MS0 run on RuTlF6 (R-3), Ti substituting for Ru, 1 in 4 finished: net spin moment of the cell = 8 μB, largest spin moment on one atom = 2.095 μB
r²SCAN+rVV10 run on rhombohedral Mg2BeCdS4 (R3m, rhombohedral), neutral beryllium monovacancy (site 1 of 2), 64-atom cell finished: net spin moment of the cell = 2 μB, largest spin moment on one atom = 0.408 μB
r²SCAN+D3(BJ) run on orthorhombic MgSiN2 (Pna21), Au substituting for Si, 12.5% Au finished: net spin moment of the cell = 3 μB, largest spin moment on one atom = 0.745 μB
r2SCAN run on 2H delafossite AgAlO2, substitutional ruthenium impurity at the silver site, 1 in 8 finished: net spin moment of the cell = 2.938 μB
optB88-vdW+U run on epsilon-InSe (P-6m2), Cr substituting for Se (site 1 of 2), 1 in 16 finished: net spin moment of the cell = 3.998 μB, largest spin moment on one atom = 4.275 μB
r²SCAN+rVV10 run on RbIn5S8 (C2/m), P substituting for S (site 4 of 4), 1 in 16 finished: net spin moment of the cell = 1 μB, largest spin moment on one atom = 0.414 μB
optB88-vdW run on rhombohedral ordered Cd0.5Hg0.5S (R3m, rhombohedral), substitutional copper impurity at the mercury site, 1 in 7 (remark: doubtful) finished: net spin moment of the cell = 0.407 μB, largest spin moment on one atom = 0.110 μB
r2SCAN run on monoclinic KGeCl3 (P2_1/m, monoclinic), substitutional indium impurity at the germanium site, 1 in 6 finished: net spin moment of the cell = 1 μB, largest spin moment on one atom = 0.258 μB
LDA run on triclinic SeS (P1, triclinic), substitutional antimony impurity at the selenium site (site 1 of 3), 1 in 12 (remark: doubtful) finished: net spin moment of the cell = 0.000 μB, largest spin moment on one atom = 0.000 μB
TM run on monoclinic Ga6Al2NP7 (Cm, monoclinic), neutral aluminum monovacancy (site 2 of 2), 48-atom cell (remark: doubtful) finished: net spin moment of the cell = 1 μB
PBEsol run on tetragonal KAgF4 (I4/mcm, tetragonal), substitutional oxygen impurity at the fluorine site, 3.12% O finished: net spin moment of the cell = 1 μB, largest spin moment on one atom = 0.773 μB
r2SCAN run on monoclinic Ti2GeO6 (C2/c, monoclinic), substitutional gallium impurity at the germanium site, 1 in 4 finished: net spin moment of the cell = 1 μB, largest spin moment on one atom = 0.177 μB
MS-PBEl run on C40 CrSi2 (P6_222, hexagonal), substitutional scandium impurity at the chromium site, 1 in 9 finished: net spin moment of the cell = 1.028 μB, largest spin moment on one atom = 0.271 μB
r2SCAN run on Cd2Zn2S3Se (P2), Sb substituting for Se, 1 in 4 finished: net spin moment of the cell = 1 μB, largest spin moment on one atom = 0.259 μB
vdW-DF run on Ba2CN2Br2 (C2/m), neutral Br interstitial, 28-atom cell finished: net spin moment of the cell = 1 μB, largest spin moment on one atom = 0.155 μB
r2SCAN run on CaLa2Se4 (P2/m), neutral Ca-on-La antisite (site 1 of 2), 28-atom cell (remark: doubtful: the moment doesn't fit the electron count, so bands are partly filled on this k-mesh) finished: net spin moment of the cell = 0.529 μB, largest spin moment on one atom = 0.110 μB
TM run on rhombohedral Cd4Hg3S6Se (R3m, rhombohedral), neutral sulfur monovacancy (site 6 of 6), 42-atom cell finished: net spin moment of the cell = 0.000 μB, largest spin moment on one atom = 0.000 μB
r²SCAN+D3(BJ) run on ZnGa2S4 (P-42m), Ag substituting for Zn, 1 in 4 finished: net spin moment of the cell = 1 μB, largest spin moment on one atom = 0.144 μB
r2SCAN run on rhombohedral Sr3Sc4O9 (R3, rhombohedral), substitutional yttrium impurity at the strontium site (site 3 of 3), 1 in 6 finished: net spin moment of the cell = 1 μB, largest spin moment on one atom = 0.065 μB
r2SCAN run on hexagonal Sr2CoCuP2 (P-6m2, hexagonal), neutral phosphorus on the copper site, 24-atom cell (remark: doubtful) finished: net spin moment of the cell = 5.241 μB
LDA run on L12 Pd3Sn, substitutional magnesium impurity at the tin site, 1 in 8 (remark: doubtful) finished: net spin moment of the cell = 0.000 μB
BLYP run on inverse spinel NiMn2O4 (Imma, orthorhombic), neutral nickel monovacancy, 28-atom cell (remark: doubtful) finished: net spin moment of the cell = 0.267 μB, largest spin moment on one atom = 4.023 μB
rVV10 run on trigonal Hf2SnS2Se4 (P3m1, trigonal), substitutional phosphorus impurity at the selenium site (site 2 of 4), 1 in 16 (remark: doubtful: the moment doesn't fit the electron count, so bands are partly filled on this k-mesh) finished: net spin moment of the cell = 0.554 μB, largest spin moment on one atom = 0.080 μB
r²SCAN+D3(BJ)-ATM run on rhombohedral Sc2Se3 (R-3, rhombohedral), substitutional tin impurity at the scandium site (site 3 of 3), 1 in 16 finished: net spin moment of the cell = 0.995 μB, largest spin moment on one atom = 0.184 μB